Computed values

1. In3Sb (No. 25): DFT-LDA longest distance from In to its first shell of neighbours 3.475 Å
2. Ru4CoPtNi2 (P4/mmm): r²SCAN (remark: doubtful) formation energy 0.14 eV/atom